formula	symmetry	theory	result
Sr6Ge2ON	P21/c	r2SCAN+rVV10	plasma frequency 2.11 eV; rms Fermi velocity 2.72 ×10⁵ m/s; resistivity times mean free path 34.5 ×10⁻¹⁶ Ω m²; lowest plasma frequency 2.07 eV; highest plasma frequency 2.17 eV; resistivity times mean free path along best axis 33.2 ×10⁻¹⁶ Ω m²
Sr2Pd3AuBi4	P-4m2, no. 115	r2SCAN+rVV10	interband ε2 (3 eV) 8.8; interband ε2 (5 eV) 6.6
Ba6RhPt2Au	R3, no. 146	DFT-r2SCAN	elastic constant (C15) 1.5 GPa
ScHf3Ir2	Pmc21, no. 26	DFT-r2SCAN	mean Bader charge (Sc) 1.54 e; mean Bader charge (Hf) 1.46 e; mean Bader charge (Ir) -2.97 e